O–Si bond scission in adsorbed SiO on Mo(110) with an O precoverage of 10.7 × 10^14 cm⁻², 1.12 nm² cell by r2SCAN+rVV10//rev-vdW-DF2 (remark: the same calculation in rev-vdW-DF2 missed its lab check on clean surfaces' barriers; the layer has a lower arrangement that the search missed; the saddle has no imaginary mode on a rigid slab; the layer rearranges into a higher form than its reference, and a lower one may exist; any barrier to entering the layer is left out) → energy of the transition state relative to the gas-phase reactant -2.43 eV
H abstraction from Rh(acac)3* by the Rh(111) surface to form Rh(CH3C(O)CHC(CH2)O)(acac)2* and H*, acac: acetylacetonate by RPBE//rev-vdW-DF2 → energy of the transition state relative to the gas-phase reactant 2.06 eV
formation of cyclo[C(CH2CH3)CH2CH2CH2CH2CH2]* and H* from cyclo[CH(CH2CH3)CH2CH2CH2CH2CH2]* on the Ru(10-15) facet by RPBE//rev-vdW-DF2 → energy of the transition state relative to the gas-phase reactant 1.31 eV